| crystal | system | functional | remark | E$_{ad}$ (negative values indicate attraction to the surface) [eV] |
|---|---|---|---|---|
| acetic acid adsorbed on fluorinated α-Al2O3(0001), with 15.3 bridging F per nm² | molecular adsorption, coverage 0.73 nm⁻² | rev-vdW-DF2//r2SCAN+rVV10 | not checked against measurements | -0.25 |
| SiMe3(NHSiMe3) adsorbed on amorphous SiO2 with 4.1 Si-CH3 per nm² | molecular adsorption, coverage 0.69 nm⁻² | HSE06-D3//r2SCAN+rVV10 | not checked against measurements; one small patch, and a learned potential made the glass | -0.80 |